Calculated properties

When HfFeGa₂ [Cmcm] is calculated with PBEsol (remark: without LO-TO splitting), the ω_max(Γ) is 265 cm-1. When Sc₂ZnAl [P4/mmm] is calculated with PBEsol (remark: without LO-TO splitting), the ω_max(Γ) is 279 cm-1. We ran MACE-MPA-0 (machine-learned potential) on Sc₄IrCoPd₂ [R3̄m] (remark: without LO-TO splitting) and found that its ω_max(Γ) is 233 cm-1. We ran SevenNet-l3i5 (machine-learned potential) on Cu3Pt3NiSn [Amm2] (remark: without LO-TO splitting) and found that its ω_max(Γ) is 222 cm-1. When BaSr₂Ti₃O₉ [P4/mmm] ((100) biaxial strain, ε = +1%) is calculated with PBEsol (remark: without LO-TO splitting), the ω_max(Γ) is 735 cm-1. When Cd3Hg2SSe4 [R3m] is calculated with Stillinger-Weber (force field) (remark: without LO-TO splitting), the ω_max(Γ) is 357 cm-1. We ran PBEsol on SrCd₂YTe₄ [P2/m] (remark: without LO-TO splitting) and found that its ω_max(Γ) is 162 cm-1. When NbFe₂Si [Fm3̄m] is calculated with PBEsol (remark: without LO-TO splitting), the ω_max(Γ) is 312 cm-1. When Au₂CuIn [P4/mmm] is calculated with PET-OMAD-S (machine-learned potential) (remark: without LO-TO splitting), the ω_max(Γ) is 159 cm-1. When Fe2CoGe [P4/mmm] is calculated with HSE06 (remark: doubtful; without LO-TO splitting), the ω_max(Γ) is 273 cm-1. We ran rVV10 on C18H12N2O2 [P-1] (remark: without LO-TO splitting) and found that its ω_max(Γ) is 3125 cm-1. We ran EAM (force field) on FePd3Ag [Cmcm] (remark: without LO-TO splitting) and found that its ω_max(Γ) is 220 cm-1. When CuSnSb [F-43m] is calculated with PET-OMAD-S (machine-learned potential) (remark: without LO-TO splitting), the ω_max(Γ) is 112 cm-1. When C16H22O8 [P-1] (at 2 GPa) is calculated with PET-OMat-S+D3(BJ) (machine-learned potential) (remark: without LO-TO splitting), the ω_max(Γ) is 3101 cm-1. We ran HSE06 on Ti4C2PSe [P-6m2] (remark: without LO-TO splitting) and found that its ω_max(Γ) is 594 cm-1. We ran PET-MAD-S 1.6 (machine-learned potential) on Al₃Se₂S [Immm] (remark: without LO-TO splitting) and found that its ω_max(Γ) is 277 cm-1. When Zr₅Zn₄Al [P4/mmm] is calculated with HSE06 (remark: doubtful: it relaxed to a cell whose proportions differ from the given one's by over 8%; without LO-TO splitting), the ω_max(Γ) is 291 cm-1. We ran PBEsol on Ag₆Cu [R3̄] (remark: without LO-TO splitting) and found that its ω_max(Γ) is 177 cm-1. We ran PBEsol on TlSnBi [I4mm] (remark: without LO-TO splitting) and found that its ω_max(Γ) is 80 cm-1. When Rh₃Ni₃Ru₂Al₈ [P4mm] is calculated with PBEsol (remark: without LO-TO splitting), the ω_max(Γ) is 409 cm-1. When Hf₄Si₂AsS [P6̄m2] is calculated with MACE-MPA-0 (machine-learned potential) (remark: without LO-TO splitting), the ω_max(Γ) is 366 cm-1. When Zn₃HgSe₂Te₂ [Amm2] is calculated with Stillinger-Weber (force field) (remark: without LO-TO splitting), the ω_max(Γ) is 305 cm-1. When Cu₃NiTe₄ [P4̄3m] is calculated with SevenNet-l3i5 (machine-learned potential) (remark: without LO-TO splitting), the ω_max(Γ) is 170 cm-1. When MgIr₂O₆ [P4₂/mnm] is calculated with MACE-MPA-0 (machine-learned potential) (remark: without LO-TO splitting), the ω_max(Γ) is 650 cm-1.